DFT results

* CsPb2PuBr8 [P2/m]: r²SCAN+rVV10 site-projected magnetic moment of Pu 4.80 μ_B
* Ti5Zn4Ga [P4/mmm]: r²SCAN site-projected magnetic moment of Ga -0.03 μ_B
* FeV3Sb2(PO4)6 [P1]: r²SCAN+U site-projected magnetic moment of Fe 3.93 μ_B
* La15GdO24 [C2]: r²SCAN site-projected magnetic moment of Gd 6.87 μ_B
* Sc6BBi2 [Fm-3m]: r²SCAN site-projected magnetic moment of Sc 0.33 μ_B, site-projected magnetic moment of B -0.16 μ_B, site-projected magnetic moment of Bi -0.06 μ_B
* La4RuSi [C2/c]: r²SCAN site-projected magnetic moment of Ru 0.03 μ_B
* Zr4Cr4MnFe3 [Amm2]: r²SCAN site-projected magnetic moment of Mn 2.88 μ_B
* Bi3NiMn2O9 [C2/c]: r²SCAN+U site-projected magnetic moment of Ni 1.63 μ_B, site-projected magnetic moment of Mn 3.15 μ_B